DFT results

crystal & symmetry & system & measured & functional & remark & result \\
\hline
TaZr2S5Se & P3m1, No. 156 & - & - & r2SCAN+D3(BJ) & without LO-TO splitting & top optical phonon 389 cm⁻¹ \\
AlNiP & P-6m2, No. 187 & at the lattice parameters of MgNiP & - & DFT-r2SCAN & without LO-TO splitting & top optical phonon 399 cm⁻¹ \\
CaNi2AgZn2 & P-3m1, No. 164 & - & - & HSE03 & - & volume 17 Å³ per atom \\
Mg5ZnTe6 & P-31m, No. 162 & -2% uniaxial deformation along [0001] & - & DFT-PBEsol & without LO-TO splitting & top optical phonon 299 cm⁻¹ \\
WCo & Pmma, No. 51 & (001) biaxial strain, ε = +1.5% & - & DFT-HSE06 & - & density of states within about 0.2 eV of the Fermi level 0.632 states/eV per atom; mean Fermi velocity 5.010 10⁵ m/s; energy relative to the unstrained cell 11.15 meV/atom; mean in-plane stress, positive in tension 8.895 GPa \\
ordered TiTa0.5Nb1.5 & Cmmm, No. 65 & - & - & vdW-DF-C09 & - & volume 17 Å³ per atom \\
Cs2BaCl4 & I4/mmm, No. 139 & - & - & r2SCAN+D4 & - & volume 44 Å³ per atom \\
NaSc2BiO6 & R3 & at 16 GPa & - & DFT-PBEsol & - & lowest optical phonon at the zone centre (negative if imaginary) 163.8 cm⁻¹ \\
TiSiO4 & I41/a & on the lattice of ZrSiO4 & - & DFT-r2SCAN & - & mean distance to the nearest neighbour 1.746 Å; mean distance from the Ti site to its 8 nearest neighbours 2.189 Å \\
PdAg & Fd-3m, No. 227 & - & - & HSE12 & - & calculated band gap 0.0 eV \\
CsRbH2S2 & Pm & +0.75% biaxial strain in the (100) plane & - & DFT-r2SCAN & doubtful: the differences between the cells may be largely numerical noise or rounding; without LO-TO splitting & top optical phonon 2661 cm⁻¹ \\
Y2Zn2Te & P-6m2, No. 187 & - & - & DFT-PBEsol & without LO-TO splitting & top optical phonon 222 cm⁻¹ \\
Ac2AsH2Br & P-3m1, No. 164 & - & - & TM & - & volume 22 Å³ per atom \\
Li2PbGeS4 & I-42m, No. 121 & - & - & PET-OMAD-S (machine-learned potential) & - & volume 20 Å³ per atom \\
rhombohedral double perovskite Ba2BiTaO6 & - & under an applied pressure of 5 GPa & - & DFT-r2SCAN & - & lattice constant a 6.035 Å; lattice constant c 14.50 Å; density 8.283 g/cm³; mean distance to the nearest neighbour 2.155 Å; shortest distance from Ta to its first shell of neighbours 1.982 Å; longest distance from Ta to its first shell of neighbours 1.982 Å \\
Ag4TiS4 & I-42m, No. 121 & - & - & DFT-HSE06 & - & calculated smallest direct gap 2.700 eV \\
Ca3ZnAl3In2 & P-62m, No. 189 & - & - & DFT-PBEsol & - & elastic constant C33 69.66 GPa; elastic constant C44 52.29 GPa; Poisson's ratio (Hill average) 0.247; longitudinal speed of sound in a polycrystal 4.795 km/s; transverse speed of sound in a polycrystal 2.779 km/s; elastic Debye temperature 324.2 K \\
ordered BaSe0.5Te0.5 & R-3m, No. 166 & - & - & DFT-PBEsol & without LO-TO splitting & top optical phonon 121 cm⁻¹ \\
Ti3Au & P4/mmm, No. 123 & (001) biaxial strain, ε = -1% & - & DFT-HSE06 & without LO-TO splitting & top optical phonon 266 cm⁻¹ \\
molybdenum diphosphide (MoP2) & Cmc2_1, No. 36 & -1% uniaxial deformation along [100] & - & DFT-r2SCAN & - & volume 15 Å³ per atom \\
Ruddlesden-Popper K3Zn2F7 & - & (100) biaxial strain, ε = +1.6% & - & DFT-r2SCAN & - & lowest optical phonon at the zone centre (negative if imaginary) 65.03 cm⁻¹; mean electronic relative permittivity 2.151; long-wavelength refractive index (mean over directions) 1.467 \\
tantalum pentoxide (Ta2O5) & Cmmm, No. 65 & (100) biaxial strain, ε = +2.4% & unstrained Ta2O5 (phase not stated): refractive index = 2.28 (at 400 nm) & HSE06+BSE & - & binding energy of the lowest direct exciton 0.482 eV; energy of the lowest bright exciton 3.754 eV; refractive index at 589 nm with excitons 2.370 \\
Ga3B2P5 & R3m, No. 160 & - & - & DFT-PBEsol & - & hole mass (harmonic mean over directions) 0.261 m_e; shear modulus (Hill average) 69.33 GPa; Young's modulus (Hill average) 170.5 GPa; elastic constant C11 194.1 GPa; elastic constant C12 53.38 GPa \\
ZrAuAl2 & P4/mmm, No. 123 & - & - & optB88-vdW & without LO-TO splitting & top optical phonon 303 cm⁻¹ \\
LuAuF6 & R-3 & - & - & DFT-PBEsol & doubtful & volume 18 Å³ per atom \\
Al3BN2Sb2 & P3m1 & - & - & DFT-HSE06 & - & calculated band gap 0.0 eV \\
Ga2In2As3Sb & Fmm2 & - & - & DFT-HSE06 & - & energy of formation -0.3 eV per atom \\
ZrPd3Au2 & Cmmm, No. 65 & - & - & EAM (force field) & without LO-TO splitting & top optical phonon 198 cm⁻¹ \\
Ta2Al3Co3 & C222 & - & - & DFT-r2SCAN & doubtful: the cell and its end members may not have kept one structure & energy of mixing from TaAl3 and TaCo3 in the I4/mmm structure 109.4 meV/atom \\
PtS6F2 & C2/m & - & - & rVV10 & - & calculated band gap 1.3 eV \\
MgNbZnNi & F-43m, No. 216 & - & - & SevenNet-l3i5 (machine-learned potential) & - & energy of formation 0.0 eV per atom \\
In5Ga2P5As2 & R3m & -0.75% biaxial strain in the (0001) plane & - & RS-DDH & - & calculated smallest direct gap 0.740 eV \\